First-principles data

## tetragonal Al<sub>2</sub>Ga<sub>2</sub>Sm (I4/mmm, #139)
DFT-r2SCAN results
remark: 4f levels left out
calculated band gap E<sub>g</sub>: 0.00 eV